Within HSE06 hybrid DFT, Ru₂PtNi in Pmmm, No. 47 (remark: doubtful: the average over energy may be far from the value at the Fermi level itself, and can even change the other way) is found to have a DOS within ~0.2 eV of EF of 0.739 states/eV per atom. Within r2SCAN+D3(BJ)-ATM, Al₆Si₅ in R-3c, No. 167 is found to have an average volume per atom of 19.0 Å^3/atom. ordered Ba₀.₂₅Ca₀.₇₅Pb₂ in R32, No. 155 was studied in HSE06 hybrid DFT, where its DOS within ~0.4 eV of EF equals 0.381 states/eV per atom. Sr₃SSe₂ in P-3m1, No. 164 (+1% [1-100] uniaxial strain) was studied in r2SCAN meta-GGA, where its strain energy per atom equals 0.640 meV/atom and its uniaxial tensile stress (negative in compression) equals 0.692 GPa.